Calculated properties

- bare Co(0001) slab, surface Co atom (bonded to 9 Co, and to N of the adsorbate; 0.1 Å above the adsorbate-free surface's top heavy atom; one of 3 alike) beside the adsorbed product of the step Ti(NMe2)4 → Ti(NMe2)3* + NMe2*, surface coverage 1.19 nm⁻²: r2SCAN ΔSCF on r2SCAN+rVV10 geometries (remark: its lab check passed, but had no case like this; the product may have lower forms; about the mean of a spin-split line) cobalt 2p3/2 core-electron binding energy shift (ΔCEBE) from the same level in the substrate -0.05 eV, ΔBE_initial(Co 2p3/2) vs. substrate peak -0.08 eV, final-state contribution to the Co 2p3/2 core-level shift relative to the substrate peak 0.03 eV
- bare Pt(111) slab, Co atom (in C12H9Co2O6; bonded to 4 C; one of 2 alike) of reacted dicobalt hexacarbonyl tert-butylacetylene (split into C12H9Co2O6 (on Pt) and H (on Pt)), surface coverage 0.94 nm⁻²: RPBE ΔSCF on r2SCAN+rVV10 geometries (remark: not checked against measurements; other products may be lower; less sure for a transition metal in a compound) core-level Co 2p3/2 binding-energy shift (relative to Co bonded to 5 C and Co in gaseous CCTBA, after adding the adsorbate-free surface's work function) -2.06 eV
- bare Ru(0001) slab, Co atom (bonded to 4 C and Co, and to 2 Ru of the surface; one of 2 alike) of intact adsorbed dicobalt hexacarbonyl tert-butylacetylene, surface coverage 0.63 nm⁻²: RPBE ΔSCF on r2SCAN+rVV10 geometries (remark: not checked against measurements; partly dissociated, with a bond stretched by over 18%; less sure for a transition metal in a compound) core-level Co 2p3/2 binding-energy shift (relative to Co bonded to 5 C and Co in gaseous CCTBA, after adding the adsorbate-free surface's work function) -2.62 eV